Calculated properties

ωB97M-V//ωB97X-D3(BJ) gives gaseous Sn(vinyl) (name: vinyltin) an energy of the optimised cation relative to the vertically ionised molecule of -0.07 eV and a ΔE_relax (anion, neutral geometry → anion geometry) of -0.05 eV.

ωB97M-V//ωB97X-D3(BJ) predicts that gaseous YCl3 (name: yttrium trichloride) has an energy of the optimised cation relative to the vertically ionised molecule of -0.98 eV and a ΔE_relax (anion, neutral geometry → anion geometry) of -0.12 eV.

ωB97M-V//ωB97X-D3(BJ) predicts that gaseous Nb(OH)2 (name: dihydroxoniobium) has an energy of the optimised cation relative to the vertically ionised molecule of -0.08 eV and a ΔE_relax (anion, neutral geometry → anion geometry) of -0.01 eV.

ωB97M-V//ωB97X-D3(BJ) gives gaseous Al(nBu)Cl2 (name: butyldichloroaluminium) an energy of the optimised cation relative to the vertically ionised molecule of -0.96 eV.

ωB97M-V//ωB97X-D3(BJ) gives gaseous ZnEtBr (name: bromo(ethyl)zinc) an energy of the optimised cation relative to the vertically ionised molecule of -0.58 eV.

ωB97M-V//ωB97X-D3(BJ) gives gaseous Ga(NHMe)3 (name: tris(methylamido)gallium) an energy of the optimised cation relative to the vertically ionised molecule of -0.36 eV.

ωB97M-V//ωB97X-D3(BJ) predicts that gaseous Al(tBu)2 (name: bis(tert-butyl)aluminium) has an energy of the optimised cation relative to the vertically ionised molecule of -0.68 eV and a ΔE_relax (anion, neutral geometry → anion geometry) of -0.29 eV.

ωB97M-V//ωB97X-D3(BJ) predicts that gaseous ReS (name: rhenium monosulfide) (remark: a ground state's spin is unsure) has an energy of the optimised cation relative to the vertically ionised molecule of -0.03 eV and a ΔE_relax (anion, neutral geometry → anion geometry) of -0.01 eV.

ωB97M-V//ωB97X-D3(BJ) gives gaseous Fe(PF3)2 (name: bis(trifluorophosphine)iron) an energy of the optimised cation relative to the vertically ionised molecule of -1.27 eV and a ΔE_relax (anion, neutral geometry → anion geometry) of -0.23 eV.

ωB97M-V//ωB97X-D3(BJ) gives gaseous WF6 (name: tungsten hexafluoride) an energy of the optimised cation relative to the vertically ionised molecule of -1.74 eV and a ΔE_relax (anion, neutral geometry → anion geometry) of -0.48 eV.

ωB97M-V//ωB97X-D3(BJ) gives gaseous Si(iBu)F2 (name: difluoro(isobutyl)silicon) an energy of the optimised cation relative to the vertically ionised molecule of -1.42 eV and a ΔE_relax (anion, neutral geometry → anion geometry) of -0.72 eV.

ωB97M-V//ωB97X-D3(BJ) gives gaseous MoSCl3 (name: trichlorosulfidomolybdenum) an energy of the optimised cation relative to the vertically ionised molecule of -0.26 eV and a ΔE_relax (anion, neutral geometry → anion geometry) of -0.39 eV.

ωB97M-V//ωB97X-D3(BJ) predicts that gaseous SiH2(OMe2) (name: (dimethyl ether)dihydridosilicon) has an energy of the optimised cation relative to the vertically ionised molecule of -0.76 eV.

ωB97M-V//ωB97X-D3(BJ) predicts that gaseous Si(nPr)(OMe)2 (name: dimethoxo(propyl)silicon) has an energy of the optimised cation relative to the vertically ionised molecule of -1.43 eV and a ΔE_relax (anion, neutral geometry → anion geometry) of -0.77 eV.

ωB97M-V//ωB97X-D3(BJ) predicts that gaseous Co(CO) (name: carbonylcobalt) (remark: spin-contaminated) has an energy of the optimised cation relative to the vertically ionised molecule of -0.31 eV and a ΔE_relax (anion, neutral geometry → anion geometry) of -0.02 eV.

ωB97M-V//ωB97X-D3(BJ) predicts that gaseous Ir(CO)4 (name: tetracarbonyliridium) has an energy of the optimised cation relative to the vertically ionised molecule of -0.60 eV and a ΔE_relax (anion, neutral geometry → anion geometry) of -0.82 eV.